crystal; symmetry; system; theory; remark; result
amorphous InGaZnO4; -; "Zn atom (bonded to 4 O; 2.97 Å from the defect) at interstitial H (charge +1; as a hydroxyl; nearest metals Ga at 2.4 Å, In at 2.6 Å, Ga at 2.8 Å, Ga at 2.9 Å and Zn at 3.0 Å)"; DFT-r2SCAN; "not checked against measurements; a learned potential made the glass; includes a lasting rearrangement of the glass; without the cell's charged background, about 0.2 eV higher per unit of positive charge; with the core hole its sign may differ"; "initial-state Zn 1s core-level binding energy shift relative to the Zn average in the defect-free film 0.32 eV; ΔEB(Zn 1s, initial state) with respect to the same site in the defect-free cell 0.08 eV"
α-quartz silicon dioxide; P3221, no. 154; C-for-Si substitution (CSi), charge 0, C2 symmetry, local vibrational mode: the 3rd highest of 6, in a phonon gap; HSE06 at r2SCAN's lattice; its lab check passed, but had no case like this; wave number within the harmonic approximation 1027 cm^-1